When the etch step (*O)3SiCl + HF(g) + H2O(g) → (*O)3SiF + HCl(g) + H2O(g) (HF replacing Cl, with H2O as the proton's relay) on α-cristobalite SiO2(101) with 4.9 single silanols per nm² (1.63 nm² cell) is calculated with transition-state theory on HSE06-D3(BJ)//r2SCAN+rVV10 (remark: r2SCAN+rVV10 missed its lab check on barriers), the log10(k/s⁻¹) for barrier crossing from the adsorbed state at 25 °C is -7.8, the log10(k/s⁻¹) for barrier crossing from the adsorbed state at 250 °C is 0.3 and the log10(k/s⁻¹) for barrier crossing from the adsorbed state at 600 °C is 4.6.

We ran ωB97M-V/C-PCM//B3LYP-D4 on Si-N bond scission by aqueous HF in Si(NH₂)₂(OH)-NHSiH₃ (a model cluster for Si3N4) (3 additional explicit waters, etchant concentration 1 mol/L, associative mechanism, alternative to the lowest-energy path located) (remark: this method missed its lab check; ωB97M-V's Si-N barriers are far below those from measured etch rates) and found that its Gibbs energy of activation at 25 °C taken as the largest increase from the reactants or any preceding minimum is 63.7 kJ mol⁻¹.

When the reaction Al(CH3)* → Al* + CH3* on Al-terminated γ-TiAl(110) is calculated with harmonic transition-state theory on optB88-vdW//rev-vdW-DF2 (remark: the same calculation in rev-vdW-DF2 missed its lab check on barriers), the log10 of the forward rate constant in s⁻¹ at 200 °C is -0.6, the log10 of the forward rate constant in s⁻¹ at 300 °C is 1.6, the log10 of the forward rate constant in s⁻¹ at 400 °C is 3.2 and the log10 of the reverse rate coefficient in s⁻¹ per surface site at 300 °C, for unit coverages of the reacting species is 10.7.

We ran DFT-HSE06 on a vacant zinc site next to an interstitial hydrogen atom (Vac(Zn)–Hᵢ) in zincite (OZn) (charge +1, spin 1, about Cs symmetry, nucleus: O with 3 Zn at 2.01 to 2.02 Å, with the most spin, mean of 2 alike) and found that its isotropic part of the ¹⁷O hyperfine tensor is -25.9 MHz, its ¹⁷O anisotropic hfi parameter (A∥ − a)/2 is -61.7 MHz, its ¹⁷O quadrupolar coupling constant CQ is -13.2 MHz, its quadrupole asymmetry parameter is 0.00, its Voronoi spin population of the atom is 0.842 electrons and its spin-up minus spin-down s occupation in the atom's PAW sphere is 0.013 electrons.

We ran r2SCAN ΔSCF on r2SCAN+rVV10 geometries on a surface In atom (bonded to 4 O, and to Cl of the adsorbate; 1.2 Å below the adsorbate-free surface's top heavy atom) beside intact adsorbed HfCl4 on bare a-InGaZnO₄ (adsorbed at a surface density of 0.86 × 10¹⁴ per cm²) (remark: its lab check passed, but had no case like this; one small patch, and a learned potential made the glass) and found that its In 3d5/2 core-level shift with respect to the substrate line is 0.30 eV, its ΔBE_initial(In 3d5/2) vs. substrate peak is 0.23 eV and its final-state contribution to the In 3d5/2 core-level shift relative to the substrate peak is 0.07 eV.

We ran harmonic transition-state theory on rev-vdW-DF2 on the SiHF₃_ads → SiHF₂_ads + F_ads step on the Ru/Si-terminated surface of CsCl-type RuSi(110) (remark: this method missed its lab check on barriers; a pose with a barely broken bond is lower; the barrier may be too low, as DFT didn't follow the whole path; it probably has a faster way to split; DFT didn't follow the whole path) and found that its log10 of the forward rate constant in s⁻¹ at 200 °C is 1.6, its log10 of the forward rate constant in s⁻¹ at 300 °C is 3.3 and its log10 of the forward rate constant in s⁻¹ at 400 °C is 4.5.

We ran RPBE on rescaled r2SCAN geometries on a free-standing 1.78 nm thick (111) film of Ir [Fm-3m] (8 atomic layers, with 7.8 H atoms/nm² adsorbed in an ordered layer on the top face, 300 K, current along [10-1]) (remark: not checked against measurements) and found that its width-normalised Sharvin conductance GSh/W is 32.0 G₀/nm, its conductance per unit cross-section in the ballistic limit is 1.38 ×10¹⁵ S/m², its conductance per unit cross section relative to bulk in the ballistic limit is 0.692, its conductivity relative to bulk at the same constant relaxation time is 0.525 and its ballistic conductance normalized to the clean-film value in the same crystallographic direction is 0.815.

When an antiparallel bilayer of PtSe2 in AbC AcB stacking (under a vertical pressure of 4 GPa, sites lettered from the bottom, anions in capitals) is calculated with optB86b-vdW (remark: not checked against measurements; sensitive to the choice of valence shells), the distance from the top atomic plane of the lower layer to the bottom atomic plane of the upper layer is 2.472 Å.

We ran r2SCAN+rVV10 on HfO₂, tetragonal, S.G. P42/nmc, cation sites 6.25% In and 6.25% Nb (cell and ions relaxed to zero stress, single Hf₂₈In₂Nb₂O₆₄ SQS cell) (remark: this method missed its lab check; the tetragonal cell is distorted, and is tetragonal only on average) and found that its energy relative to the polar orthorhombic Pca2_1 phase is 66.1 meV per formula unit.

We ran DFT (LDA) on wurtzite-type AlN ((0001) film under +2% biaxial strain, lowest of the unconstrained polarization-reversal paths found, 48 f.u. reversed) (remark: not checked against measurements) and found that its transition-state energy for polarization switching, relative to the initial polar state is 87.0 meV per formula unit.

When the band of the symmetric As-H stretch of AsH2 bonded to Ge (one mode per cell) at the reacting site after the step AsH3(g) + H* → AsH2* + H2(g) (at a surface Ge atom) on H/Ge(111) (1.2 nm² per periodic cell) is calculated with DFT-PBEsol (remark: the product may have lower forms), the harmonic frequency ω is 2083 1/cm.

We ran BEEF-vdW on rev-vdW-DF2 geometries on an ordered monolayer of the phosphonic acid C4H11O3P (R-PO(OH)2 → RPO3H* + ½ H2, R = butyl) on adsorbate-free Au(111) surface (grafting density 4.58 molecules/nm², 1 per simulation cell) (remark: this kind of calculation missed its lab check; such changes were mostly too negative; without the herringbone reconstruction) and found that its Φ_coated − Φ_uncoated is -0.94 eV.